Simulation summary

[r2SCAN+rVV10] wurtzite polymorph of GaN with P substituting for 2.08 of every 100 anions, σ = 0, Ga₄₈PN₄₇ supercell: mean Born effective charge of Ga, ⊥ c = 2.63 e, mean Z*∥(Ga), parallel to c = 2.77 e, mean Born effective charge of N, ⊥ c = -2.66 e, mean Z*∥(N), parallel to c = -2.79 e, mean Born effective charge of P, ⊥ c = -1.54 e, mean Z*∥(P), parallel to c = -1.74 e
[r2SCAN+rVV10] Ga/P co-doped tetragonal Hf₀.₅Zr₀.₅O₂ (P42/nmc) with 3.12% Ga and 3.12% P on the cation sites, fully relaxed Hf₁₅Zr₁₅GaPO₆₄ supercell, one special quasi-random structure (remark: the tetragonal cell is distorted, and is tetragonal only on average): mean Z* of Ga = 3.38 e, mean Z* of Hf = 5.29 e, mean Z* of Zr = 5.36 e, mean Z* of P = 4.11 e, mean Z* of O = -2.61 e